DFT results

AlN (F-43m, cubic) | MACE-MPA-0 (machine-learned potential) | longitudinal speed of sound in a polycrystal: 10.66 km/s | transverse speed of sound in a polycrystal: 6.042 km/s | elastic Debye temperature: 907.5 K; vs observed: AlN (P63mc): longitudinal speed of sound = 10800 m/s; AlN (hexagonal, P63mc): Debye temperature = 950 K (from elastic constants, from polycrystalline elastic constants); AlN (wurtzite, P63mc): transverse speed of sound = 6333 m/s, or 6.333 km/s
CdZn4Se5 (Cm), neutral Se vacancy (site 3 of 5), 30-atom cell, from the pure elements | PBEsol+D3(BJ) (remark: doubtful: it includes the strain energy of another functional's geometry) | formation energy: 3.93 eV